Calculated properties

compound & symmetry & system & functional & remark & result & experimental value \\
\hline
rhombohedral AgNaCl₂ & R3̄m & - & GGA-PBEsol & - & density 3.975 g/cm³; mean distance to the nearest neighbour 2.748 Å; lattice constant a 3.959 Å; lattice constant c 18.63 Å; mean distance from the Na site to its 6 nearest neighbours 2.794 Å & - \\
rhombohedral Rb₂ZnSeSO₆ & R3̄m & - & r2SCAN meta-GGA & - & density 4.363 g/cm³; mean distance to the nearest neighbour 1.916 Å; lattice constant a 5.493 Å; lattice constant c 38.75 Å; mean distance from the Zn site to its 6 nearest neighbours 2.170 Å & - \\
cubic ordered Hf₀.₂₅Zr₀.₇₅Se₂ & P4̄3m & - & GGA-PBEsol & - & density 6.473 g/cm³; mean distance to the nearest neighbour 2.657 Å; lattice constant a 6.527 Å; mean distance from the Se site to its first shell of neighbours 3.061 Å & - \\
tetragonal CaIrO₃ & I4/mcm & - & GGA-PBE & - & density 7.730 g/cm³; mean distance to the nearest neighbour 2.076 Å; lattice constant a 5.564 Å; lattice constant c 7.780 Å; mean distance from the Ir site to its 6 nearest neighbours 2.020 Å & - \\
B1 YN & - & - & r2SCAN meta-GGA & - & density 5.824 g/cm³; mean distance to the nearest neighbour 2.448 Å; lattice constant a 4.896 Å; mean distance from the Y site to its 6 nearest neighbours 2.448 Å & density 5.89 g/cm³ (X-ray density), a = 4.894 Å (B1) \\
Cd3ZnSe4 & Pmc21 & - & r2SCAN meta-GGA & - & density 5.478 g/cm³; mean distance to the nearest neighbour 2.554 Å; lattice constant a 8.528 Å; lattice constant b 7.363 Å; lattice constant c 6.937 Å & - \\
trigonal CoRuCu & P3m1 & - & GGA-PBEsol & - & density 10.38 g/cm³; mean distance to the nearest neighbour 2.489 Å; lattice constant a 2.579 Å; lattice constant c 6.210 Å; mean distance from the Ru site to its 12 nearest neighbours 2.572 Å & - \\
Mg3SSe2 & P-6m2 & - & GGA-PBE & - & density 3.614 g/cm³; mean distance to the nearest neighbour 2.702 Å; lattice constant a 3.794 Å; lattice constant c 19.38 Å; mean distance from the Mg site to its 6 nearest neighbours 2.722 Å & - \\
rhombohedral Li₂BiNbS₆ & R3 & - & GGA-PBE & - & density 3.989 g/cm³; mean distance to the nearest neighbour 2.460 Å; lattice constant a 6.402 Å; lattice constant c 17.88 Å; mean distance from the Bi site to its 6 nearest neighbours 2.789 Å & - \\
tetragonal Bi₂O₂S & I4/mmm & - & DFT-LDA & - & density 9.426 g/cm³; mean distance to the nearest neighbour 2.462 Å; lattice constant a 3.792 Å; lattice constant c 11.81 Å; mean distance from the S site to its 20 nearest neighbours 3.426 Å & - \\
InAl & Cmmm & - & GGA-PBEsol & - & density 5.465 g/cm³; mean distance to the nearest neighbour 3.045 Å; lattice constant a 3.045 Å; lattice constant b 5.315 Å; lattice constant c 5.323 Å; mean distance from the In site to its 10 nearest neighbours 3.061 Å & - \\
CaP6 & Pm-3m & - & r2SCAN meta-GGA & - & density 1.933 g/cm³; mean distance to the nearest neighbour 2.315 Å; lattice constant a 5.789 Å; mean distance from the P site to its 5 nearest neighbours 2.544 Å & - \\
SnGePb4 & P3m1 & - & r2SCAN meta-GGA & - & density 7.521 g/cm³; mean distance to the nearest neighbour 2.848 Å; lattice constant a 4.714 Å; lattice constant c 11.71 Å; mean distance from the Pb site to its 4 nearest neighbours 2.921 Å & - \\
rhombohedral PbTi₂SnO₆ & R32 & - & GGA-PBE & - & density 6.947 g/cm³; mean distance to the nearest neighbour 2.109 Å; lattice constant a 5.601 Å; lattice constant c 13.66 Å; mean distance from the Sn site to its 3 nearest neighbours 2.575 Å & - \\
tetragonal Be₃HgO₄ & I4̄2m & - & GGA-PBE & - & density 6.572 g/cm³; mean distance to the nearest neighbour 1.766 Å; lattice constant a 4.283 Å; lattice constant c 8.034 Å; mean distance from the Hg site to its 4 nearest neighbours 2.171 Å & - \\
cubic FeNi₂O₄ & Fd3̄m & +1.6% (001) biaxial strain & GGA-PBE & doubtful & density 5.878 g/cm³; mean distance to the nearest neighbour 1.860 Å; shortest distance from O to its first shell of neighbours 1.813 Å; longest distance from O to its first shell of neighbours 2.015 Å; strain normal to the (001) plane -2.678 % & - \\